transition-state theory on r²SCAN+rVV10 (no better than guessing on published processes) gives the initial uptake of MoOCl4 with no inhibitor on clean Co(0001) vs. amorphous SiO2 with 4.1 OH/nm² (10 Pa precursor partial pressure) (remark: this method missed its lab check on sticking probabilities; first steps on ideal surfaces, not a film's selectivity; one patch of a glass that a learned potential made; the slab has a lower form; this approach missed its lab check on selectivity; uptake on Co(0001) may be too high) a log10 of the uptake rate ratio of Co(0001) to SiO2 at 250 °C of 1.2, a log10 of the uptake rate ratio of Co(0001) to SiO2 at 400 °C of 1.8 and a log10 of the uptake rate ratio of Co(0001) to SiO2 at 550 °C of 2.3.